First-principles data

crystal & space group & system & functional & remark & result \\
\hline
MgHg2CdTe4 & I-42m & (001) surface, ending in half a plane of Hg over 2 Te & r2SCAN+rVV10 & - & surface formation energy 0.2 J/m2 \\
LaTi$_2$Al$_{20}$(110) slab & Fd$\bar{3}$m & terminated by 1.5 Al (out of 5 Al) over half a plane of TiAl, 2 Al, 3.5 Al (out of 5 Al) and LaTiAl$_5$ & DFT-r2SCAN & - & surface formation energy 1.4 J/m2 \\
SrHf0.25Sn0.75O3 & I4/mcm & random alloy & DFT-r2SCAN & The cell didn't keep the structure that is given, since the atoms of one kind of site moved 0.32 Å together, so its values are those of a distorted form & mixing enthalpy -9.1 meV per atom; ΔH$_{mix}$/[x(1 − x)] -0.243 eV per shared site; density 6.69 g/cm³; deviation from Vegard's law, (V − V$_{Vegard}$)/V$_{Vegard}$ 0.1 % \\
BaYLaPdO$_5$ & P4/mbm & random-alloy phase & DFT-HSE06 & - & calculated E$_g$^SOC 4.04 eV; calculated minimum direct band gap 4.30 eV; calculated bowing parameter b of the energy gap 0.19 eV \\
BaSr$_3$Zr$_4$O$_{12}$(010) slab & Pm & terminated by BaSrO$_2$ over O, from the bulk band edges & DFT-r2SCAN & - & electron affinity χ -0.1 eV \\
K-phase YSiO2N & C2/c & C on N's site, site 8f at 0.04 0.05 0.87 & r2SCAN with HSE06 band edges & By its imaginary polar vibration the perfect crystal would distort at 0 K, and these numbers are for the undistorted form & emission bandwidth at room temperature for electron capture by a center of charge 0 0.74 eV \\
CdGaSbS & R3m & cadmium hopping between interstitial positions, ion charge: 2, path: the easiest & r2SCAN+rVV10 on a learned potential's paths & - & migration energy barrier 0.28 eV \\
Cu$_2$MgSiS$_4$ & Pmn2$_1$ & interstitial hydrogen & r2SCAN with HSE06 band edges & - & E(+1/-1) - E$_{VBM}$ 1.25 eV; E$_{CBM}$ - E(+1/-1) 1.81 eV \\
β-SnSe & Cmcm & (131) surface, ending in Sn over Se & r2SCAN+rVV10 & - & calculated surface gap 0.29 eV \\
MgB2S4O16 & C2/c & (11-1) surface, ending in O over O, O, S and MgO & DFT-r2SCAN & - & surface formation energy 0.5 J/m2 \\
post-aragonite barium carbonate & - & chlorine substitutional on oxygen, 4e site (0.25, 0.55, 0.63) & DFT-HSE06 & further charges may be stable & E(+1/0) - E$_{VBM}$ 3.64 eV; E$_{CBM}$ - E(+1/0) 2.83 eV; E(0/-1) - E$_{VBM}$ 3.84 eV; E$_{CBM}$ - E(0/-1) 2.63 eV \\
InAlP$_2$ & P$\bar{4}$m2 & excess electron self-trapped as a small polaron & DFT-r2SCAN & no self-trapped carrier was found & trapping energy 0.00 eV \\
ZnBeTe$_2$(100) slab & Pmn2$_1$ & terminated by ZnBeTe$_2$ over ZnBeTe$_2$, from the bulk band edges & DFT-HSE06 & - & electron affinity χ 2.9 eV \\
BaAl4S7 & Pmn21 & Si on Al's site, site 4b at 0.12 0.67 0.4 & r2SCAN with HSE06 band edges & - & emission FWHM at room temperature for hole capture in charge state 0 0.68 eV \\
monoclinic ZrO2 & P21/c & F on O's site next to F on O's site & DFT-r2SCAN & - & E(+2/+1) - E$_{VBM}$ 4.00 eV \\
Sr$_3$Al$_2$Sn$_2$(101) slab & Immm & terminated by Al over Al & DFT-r2SCAN & - & E$_{vac}$ − E$_F$ 3.7 eV \\
Ba$_3$Nb$_2$O$_2$(PO$_4$)$_4$ & P$\bar{1}$ & oxygen monovacancy, 2i site at (0.05, 0.19, 0.22), under the growth conditions most favorable for the defect & r2SCAN with HSE06 band edges & further charges may be stable & formation energy in the +2 charge state with the Fermi level at the valence band maximum -5.23 eV; formation energy in the +1 charge state with the Fermi level at the valence band maximum -2.23 eV; formation energy in the 0 charge state with the Fermi level at the valence band maximum 1.48 eV; formation energy in the -1 charge state with the Fermi level at the valence band maximum 5.60 eV \\
CrNbSe4 & P2/m & - & r2SCAN+rVV10 & - & exfoliation energy 20.4 meV Å⁻²; energy cost per atom of exfoliating a layer 72 meV per atom; exfoliation energy relative to a lower-energy bulk stacking 21.8 meV Å⁻²; Fermi-level DOS of the isolated layer 0.13 per eV per atom; single-layer work function Φ 5.54 eV \\
RbZn(HSeO$_3$)$_2$Cl & P2/c & chlorine self-interstitial, growth conditions giving the lowest defect formation energy & r2SCAN with HSE06 band edges & - & midgap formation energy 1.44 eV \\
Pu4Fe3Al16 & P4/mmm & neutral Pu vacancy, Pu-rich & DFT-r2SCAN & - & defect formation energy (no ionic relaxation) 3.61 eV; change in net magnetisation 5.4 μ_B \\
MgHgSeS(11$\bar{2}$0) slab & R3m & terminated by MgHgSeS over MgHgSeS, from the bulk band edges & DFT-HSE06 & - & IP 5.7 eV \\
BaRh$_2$In$_5$(010) slab & Immm & terminated by 2 In over BaRh$_2$In & DFT-r2SCAN & - & surface formation energy 0.9 J/m2 \\
monoclinic bismuth titanate & - & chlorine substitutional on oxygen, 2a site at x = 0.22, y = 0.3, z = 0.19, growth conditions giving the lowest defect formation energy & r2SCAN with HSE06 band edges & further charges may be stable & midgap formation energy 1.08 eV \\
La$_6$P$_2$Se$_3$S(001) slab & C2/m & terminated by half a plane of S over La & r2SCAN+rVV10 & - & Δz of surface S (positive away from the slab center) -0.16 Å \\